compound & symmetry & case & functional & remark & A_iso(¹⁷⁷Hf) [MHz] & ¹⁷⁷Hf anisotropic hyperfine parameter b (A∥ = a + 2b) [MHz] \\
\hline
ordered Hf0.5Zr0.5O2 & Pc & Sc on the Hf site paired with La on the Zr site (ScHf–LaZr), polar orthorhombic phase, Hf and Zr in alternate (001) planes, charge -1, spin 1/2, about C1 symmetry, nucleus: Hf with 7 O at 2.03 to 2.26 Å, 3.98 Å from the atom with the most spin & PBEsol on HSE06 geometries & this charge is never the stable one; the isotropic part lacks core polarization & 9.51 & 4.51 \\
monoclinic HfO2 & P2_1/c & interstitial H paired with Y on the Hf site (H_i–Y_Hf), charge +1, spin 1/2, about C1 symmetry, nucleus: Hf with 7 O at 2.04 to 2.23 Å, 2.14 Å from the atom with the most spin & HSE06 & the isotropic part lacks core polarization & -18.2 & -0.77 \\